Calculated properties

r2SCAN gives Pr2NdPmN4 (space group P2/m) an energy offset between the first and second valence bands of 0.00 eV.
r2SCAN+U gives Sr6Co3ScO12 (space group P1) an energy above the hull (EAH) of 1 meV atom⁻¹ and a theoretical density of 5.52 g/cc.
r2SCAN predicts that Pd6Au3Al (space group P21/m) has a partial DOS of Pd 4d states at EF per eV and Pd atom of 0.52, a partial DOS of Au 5d states at EF per eV and Au atom of 0.18 and a partial DOS of Al 3p states at EF per eV and Al atom of 0.21.
r2SCAN gives RuRh2Pt (space group P4/mmm) an incompressibility of 293 GPa.